First-principles data

| crystal | system | method | remark | result |
|---|---|---|---|---|
| amorphous In-Ga oxide (In:Ga = 2:1) | Ga atom (bonded to 5 O at 1.88 to 2.02 Å), defect-free, quenched sample 6 | r²SCAN with semicore states | such values missed their lab check; a learned potential made the glass | C_Q(⁷¹Ga) 9.0 MHz |
| amorphous indium gallium oxide with an atomic In:Ga ratio of 1:5 | Ga atom (bonded to 5 O at 1.85 to 2.32 Å), defect-free, melt-quenched sample 5 | r²SCAN with semicore states | such values missed their lab check; a learned potential made the glass | C_Q(⁷¹Ga) -31.7 MHz |
| amorphous indium gallium oxide with an atomic In:Ga ratio of 1:1 | Ga atom (bonded to 5 O; 3.89 Å from the defect) at interstitial H (charge +1; as a hydroxyl; nearest metals Ga at 2.4 Å, Ga at 2.5 Å, In at 2.6 Å, In at 2.6 Å and In at 2.7 Å) | DFT-r2SCAN | such values missed their lab check; a learned potential made the glass | C_Q(⁷¹Ga) -13.7 MHz; quadrupolar asymmetry parameter ηQ 0.65 |
| amorphous indium gallium zinc oxide with an atomic ratio of In:Ga:Zn = 1:4:1 | Ga atom (bonded to 5 O; 3.28 Å from the defect) at an O vacancy holding one H (charge -1; as H on metal; the missing O was bonded to 1 In, 2 Ga and 1 Zn; nearest metals Ga at 1.7 Å, Zn at 2.1 Å, In at 2.3 Å, Ga at 2.6 Å and Ga at 3.4 Å) | LAK on r²SCAN geometries | such values missed their lab check; a learned potential made the glass; metals trap two of the electrons, and in HSE06 such forms are almost never as stable as charge +1; includes a lasting rearrangement of the glass | C_Q(⁷¹Ga) 16.3 MHz |
| amorphous Ga-Zn oxide (Ga:Zn = 1:2) | Ga atom (with a share of the trapped electrons; neighbours O at 1.87, 1.89 and 1.93 Å; nearest metal Zn at 2.43 Å; 4.1 Å from the defect) at interstitial H (charge -1; as a hydroxyl; nearest metals Ga at 2.3 Å, Zn at 2.4 Å, Zn at 2.6 Å, Zn at 2.7 Å and Zn at 3.0 Å) | LAK on r²SCAN geometries | such values missed their lab check; a learned potential made the glass; metals trap two of the electrons, and in HSE06 such forms are almost never as stable as charge +1; includes a lasting rearrangement of the glass | C_Q(⁷¹Ga) -15.9 MHz; quadrupolar asymmetry parameter ηQ 0.80 |
| amorphous In-Ga oxide (In:Ga = 1:2) | Ga atom (bonded to 4 O; 3.32 Å from the defect) at an O vacancy holding two H (charge +2; as one H on metal and a hydroxyl; the missing O was bonded to 3 Ga; nearest metals Ga at 1.8 Å, Ga at 2.3 Å, Ga at 2.7 Å, Ga at 3.0 Å and Ga at 3.0 Å) | DFT-r2SCAN | such values missed their lab check; a learned potential made the glass | C_Q(⁷¹Ga) -13.3 MHz; quadrupolar asymmetry parameter ηQ 0.66 |
| amorphous In-Ga-Zn oxide (In:Ga:Zn = 2:1:3) | Ga atom (with a share of the trapped electrons; neighbours O at 1.84, 1.87 and 1.90 Å; nearest metal Zn at 2.45 Å; 2.87 Å from the defect) at an O vacancy holding one H (charge -1; as H on metal; the missing O was bonded to 2 In and 2 Zn; nearest metals In at 2.2 Å, In at 2.3 Å, Zn at 2.4 Å, Ga at 2.9 Å and Zn at 3.0 Å) | HSE06 on r²SCAN geometries | such values missed their lab check; a learned potential made the glass; it may ionize in a larger cell; metals trap two of the electrons, and in HSE06 such forms are almost never as stable as charge +1; the sign means little, as η is near 1 | C_Q(⁷¹Ga) 15.5 MHz; quadrupolar asymmetry parameter ηQ 0.97 |
| amorphous indium gallium zinc oxide with an atomic ratio of In:Ga:Zn = 1:3:2 | Ga atom (bonded to 5 O; to 6 O without the defect; 2.22 Å from the defect) at an O vacancy with one H 3.9 Å away (charge -1; as H on metal; the missing O was bonded to 2 Ga and 1 Zn; the metals nearest to the vacant site are Zn at 1.2 Å, Ga at 1.8 Å, Ga at 2.2 Å, Zn at 3.1 Å and Zn at 3.6 Å) | LAK on r²SCAN geometries | such values missed their lab check; a learned potential made the glass; metals trap two of the electrons, and in HSE06 such forms are almost never as stable as charge +1; includes a lasting rearrangement of the glass | C_Q(⁷¹Ga) -11.1 MHz |
| amorphous Ga-Zn oxide (Ga:Zn = 5:1) | Ga atom (bonded to 4 O at 1.79 to 1.89 Å) (the higher in coupling of 2 such), defect-free, quenched sample 6 | r²SCAN with semicore states | such values missed their lab check; a learned potential made the glass | C_Q(⁷¹Ga) -10.5 MHz |
| amorphous In-Ga-Zn oxide (In:Ga:Zn = 3:1:1) | Ga atom (bonded to 4 O; to 5 O without the defect; 3.85 Å from the defect) at an O vacancy (charge +2; the missing O was bonded to 2 In and 2 Zn; nearest metals In at 2.0 Å, In at 2.2 Å, Zn at 2.6 Å, Zn at 2.9 Å and Zn at 3.1 Å) | LAK on r²SCAN geometries | such values missed their lab check; a learned potential made the glass; includes a lasting rearrangement of the glass | C_Q(⁷¹Ga) -30.4 MHz |
| amorphous-phase Ga2O3 | Ga atom (bonded to 4 O; 2.71 Å from the defect) at an O vacancy (charge +2; the missing O was bonded to 3 Ga; nearest metals Ga at 1.4 Å, Ga at 2.0 Å, Ga at 2.3 Å, Ga at 2.7 Å and Ga at 3.3 Å) | LAK on r²SCAN geometries | such values missed their lab check; a learned potential made the glass | C_Q(⁷¹Ga) -7.9 MHz |
| amorphous indium gallium zinc oxide with an atomic ratio of In:Ga:Zn = 4:1:1 | Ga atom (bonded to 4 O; 3.73 Å from the defect) at an O vacancy (charge +2; the missing O was bonded to 2 In and 1 Ga; nearest metals In at 2.0 Å, Ga at 2.1 Å, In at 2.7 Å, Zn at 3.1 Å and Ga at 3.1 Å) | DFT-r2SCAN | such values missed their lab check; a learned potential made the glass | C_Q(⁷¹Ga) -16.6 MHz; quadrupolar asymmetry parameter ηQ 0.34 |
| amorphous indium gallium oxide with an atomic In:Ga ratio of 3:1 | Ga atom (with a share of the trapped electrons; neighbours O at 1.84, 1.90 and 1.99 Å; nearest metal In at 2.82 Å; 1.6 Å from the defect) at an O vacancy with one H 2.3 Å away (charge -1; as H on metal; the missing O was bonded to 4 In; the metals nearest to the vacant site are Ga at 1.6 Å, In at 2.2 Å, In at 2.3 Å, In at 2.6 Å and In at 3.7 Å) | DFT-r2SCAN | such values missed their lab check; a learned potential made the glass; it may ionize in a larger cell; metals trap two of the electrons, and in HSE06 such forms are almost never as stable as charge +1; the sign means little, as η is near 1 | C_Q(⁷¹Ga) 24.9 MHz; quadrupolar asymmetry parameter ηQ 0.88 |
| amorphous Ga-Zn oxide (Ga:Zn = 1:5) | Ga atom (bonded to 4 O; 3.29 Å from the defect) at an O vacancy (charge +2; the missing O was bonded to 2 Ga and 1 Zn; nearest metals Zn at 2.3 Å, Ga at 2.9 Å, Ga at 2.9 Å, Zn at 3.0 Å and Zn at 3.2 Å) | DFT-r2SCAN | such values missed their lab check; a learned potential made the glass; includes a lasting rearrangement of the glass | C_Q(⁷¹Ga) -21.2 MHz; quadrupolar asymmetry parameter ηQ 0.68 |
| amorphous In-Ga-Zn oxide (In:Ga:Zn = 1:3:6) | Ga atom (bonded to 4 O; 3.97 Å from the defect) at an O vacancy (charge +2; the missing O was bonded to 4 Zn; nearest metals Zn at 2.4 Å, Zn at 2.8 Å, Zn at 3.0 Å, Zn at 3.1 Å and Ga at 3.6 Å) | LAK on r²SCAN geometries | such values missed their lab check; a learned potential made the glass; includes a lasting rearrangement of the glass; the sign means little, as η is near 1 | C_Q(⁷¹Ga) 9.1 MHz |
| amorphous Ga-Zn oxide (Ga:Zn = 1:1) | Ga atom (bonded to 4 O at 1.82 to 1.89 Å), defect-free, quenched sample 8 | LAK on r²SCAN geometries | such values missed their lab check; a learned potential made the glass | C_Q(⁷¹Ga) 18.7 MHz |
| amorphous gallium zinc oxide with an atomic Ga:Zn ratio of 2:1 | Ga atom (bonded to 4 O; 2.56 Å from the defect) at interstitial H (charge +1; as a hydroxyl; nearest metals Ga at 2.5 Å, Ga at 2.6 Å, Ga at 2.7 Å, Zn at 2.9 Å and Ga at 2.9 Å) | HSE06 on r²SCAN geometries | such values missed their lab check; a learned potential made the glass; includes a lasting rearrangement of the glass | C_Q(⁷¹Ga) 19.7 MHz |
| a-InGaZnO4 model prepared by cooling at 270 K/ps | Ga atom (bonded to 4 O; 3.23 Å from the defect) at interstitial H (charge -1; as a hydroxyl; nearest metals Zn at 2.3 Å, Zn at 2.4 Å, In at 3.0 Å, Ga at 3.0 Å and In at 3.0 Å) | DFT-r2SCAN | such values missed their lab check; a learned potential made the glass; metals trap two of the electrons, and in HSE06 such forms are almost never as stable as charge +1 | C_Q(⁷¹Ga) -20.0 MHz; quadrupolar asymmetry parameter ηQ 0.53 |
| amorphous indium gallium zinc oxide with an atomic ratio of In:Ga:Zn = 5:1:3 | Ga atom (bonded to 4 O; to 5 O without the defect; 2.32 Å from the defect) at an O vacancy holding two H (charge +2; as one H on metal and a hydroxyl; the missing O was bonded to 2 In, 1 Ga and 1 Zn; nearest metals In at 2.2 Å, Zn at 2.2 Å, In at 2.3 Å, Ga at 2.3 Å and In at 3.4 Å) | DFT-r2SCAN | such values missed their lab check; a learned potential made the glass | C_Q(⁷¹Ga) 32.3 MHz; quadrupolar asymmetry parameter ηQ 0.22 |
| amorphous indium gallium zinc oxide with an atomic ratio of In:Ga:Zn = 1:2:1 | Ga atom (bonded to 4 O; 3.65 Å from the defect) at an O vacancy (charge +2; the missing O was bonded to 2 Ga and 1 Zn; nearest metals Ga at 1.9 Å, Zn at 2.3 Å, Ga at 2.6 Å, Zn at 3.2 Å and Zn at 3.2 Å) | HSE06 on r²SCAN geometries | such values missed their lab check; a learned potential made the glass | C_Q(⁷¹Ga) 36.1 MHz |